Calculated properties

[r²SCAN] LuTiN2 (R-3m): theoretical density = 9.34 g/cm^3, E_compound − E_competing phases = 78 meV/atom, cohesive energy Ec = 6.58 eV per atom, density of states at the Fermi energy = 0.34 per eV per atom
[r²SCAN] ScNbN2 (R3m): theoretical density = 6.28 g/cm^3, cohesive energy Ec = 6.76 eV per atom
[r²SCAN+rVV10] Ca₂GaH₂ (I4/mmm): mean atomic volume = 17.8 Å³/atom
[HSE06] cubic scandium(III) fluoride: calculated Eg (direct) = 9.33 eV
[r²SCAN] PrYO₂Te (P4/nmm): formation energy per atom = -3.18 eV per atom
[Boltzmann equation in PET-MAD (on a structure that the potential relaxed and DFT didn't)] NiF4 (I41md), temperature: 300: phonon MFP at 50% of cumulative κL at 300 K from the Boltzmann transport equation with an MLIP = 33.5 nm
[r²SCAN] MgPdSe (F4̄3m): calculated electronic band gap = 0.00 eV
[HSE06] LiAuI2 (C2/c): calculated electronic band gap = 3.72 eV
[PBEsol] NaVSb₂ (P6̄m2): mean atomic volume = 23.2 Å³/atom
[Boltzmann equation in PET-MAD, on a structure that the potential relaxed and DFT didn't, with Sb's mass set to 74.9] Li₂Th₃Sb₂O₄ (I4/mmm), temperature: 300, mass of: Sb, mass: 74.9: κC/(κP + κC) at T = 300 K (MLIP-based phonon BTE, mass substitution on one element) = 5 %, 4ph share of the total scattering rate of heat-carrying phonons at 300 K (phonon BTE with an ML potential, mass substitution on one element) = 5 %, mean free path Λ50 at which the normalized cumulative κ_lat reaches 0.5 (BTE with an ML potential, one element's mass modified, T = 300 K) = 23.0 nm
[DD-r²SCANH with spin-orbit coupling] RbNa2CuO2 (I4/mmm): lowest direct band-to-band transition energy minus band gap in DD-r2SCANH = 0.46 eV
[HSE06] LiInGeTe₄ (I4̄): calculated electronic band gap = 1.66 eV
[r²SCAN+rVV10] zinc chloroborate boracite: formation energy per atom = -2.40 eV per atom
[r²SCAN] rock salt scandium monoarsenide (Fm3̄m): lowest principal value of ρe-ph at 300 K from the r2SCAN functional = 18.05 uOhm cm, ρ_max/ρ_min over crystal directions in r2SCAN = 1, phonon-limited resistivity at 77 K from the Ziman formula (r2SCAN) = 1.78 uOhm cm, r2SCAN phonon-limited TCR at 300 K = 0.39 % per K, electron transport lifetime τtr at 300 K (Drude model, r2SCAN) = 40.2 fs, r2SCAN plasma frequency = 2.59 eV
[r²SCAN with spin-orbit coupling] LuAgSe₂ (R3m): valence-band-edge spin splitting calculated with r²SCAN = 2 meV, Rashba parameter at the VBM (r2SCAN) = 0.09 eV Å, spin splitting at the bottom of the conduction band with the r2SCAN meta-GGA = 1 meV, Rashba parameter at the conduction band minimum (r2SCAN) = 0.08 eV Å, single-axis share of the spin texture at the conduction band minimum in r²SCAN = 96 %
[DD-r²SCANH with spin-orbit coupling] Li6Zr4S11 (P-1): lowest direct band-to-band transition energy minus band gap in DD-r2SCANH = 0.36 eV